## Nb2O5 (Pbam), neutral F interstitial, 28-atom cell
AM05 results
remark: doubtful
net spin moment of the cell: 0.004 μB
largest spin moment on one atom: 0.001 μB

## rhombohedral Pb₂HfZrO₆ (R3m), neutral lead vacancy (site 2 of 2), supercell size: 30 atoms
GGA-PBEsol results
remark: doubtful: the moment doesn't fit the electron count, so bands are partly filled on this k-mesh
net spin moment of the cell: 1.807 μB
largest spin moment on one atom: 0.215 μB

## orthorhombic Li₄Mg₂SiSn (Cmm2), neutral magnesium-on-lithium antisite (site 1 of 5), supercell size: 32 atoms
LAK results
remark: doubtful
net spin moment of the cell: 0.481 μB
largest spin moment on one atom: 0.016 μB

## cubic Ca₃PI₃ (Pm3̄m), neutral iodine vacancy, supercell size: 28 atoms
WC results
net spin moment of the cell: 1 μB
largest spin moment on one atom: 0.040 μB

## orthorhombic SrPbTi₂O₆ (Pmm2), nitrogen on the oxygen site (site 2 of 4), 8.33% N-doped
GGA-PBEsol results
net spin moment of the cell: 1 μB
largest spin moment on one atom: 0.403 μB

## GaAl5Sb6 (P3m1), neutral Sb interstitial, 36-atom cell
PBE+D3 results
remark: doubtful
net spin moment of the cell: 0.332 μB
largest spin moment on one atom: 0.088 μB

## trigonal Ga₂InN₃ (P3m1), neutral interstitial nitrogen, supercell size: 24 atoms
PBE+D3 results
net spin moment of the cell: 1.042 μB
largest spin moment on one atom: 0.194 μB

## rhombohedral MgAl₂S₂Se₂ (R3̄m), indium on the magnesium site, biaxially strained by -2.4% in the ordered crystal's own (0001) plane, 1 out of 4
PBE+D3(BJ) results
remark: doubtful: the moment doesn't fit the electron count, so bands are partly filled on this k-mesh
net spin moment of the cell: 0.539 μB
largest spin moment on one atom: 0.111 μB

## wurtzite aluminium nitride (P6₃mc), germanium on the aluminum site, 1 out of 18
DFT-LDA results
remark: doubtful: the moment doesn't fit the electron count, so bands are partly filled on this k-mesh
net spin moment of the cell: 0.853 μB
largest spin moment on one atom: 0.172 μB

## monoclinic B₃N₂P (Cm), neutral phosphorus vacancy (site 2 of 2), supercell size: 36 atoms
GGA-PBE results
net spin moment of the cell: 0.999 μB
largest spin moment on one atom: 0.174 μB

## InGaAl2N4 (Cm), neutral Al vacancy (site 4 of 4), 32-atom cell
r2SCAN meta-GGA results
remark: doubtful
net spin moment of the cell: 2.982 μB

## Mg2ZnO3 (Cc), neutral Zn vacancy, 36-atom cell
GGA-PBEsol results
net spin moment of the cell: 2 μB
largest spin moment on one atom: 0.355 μB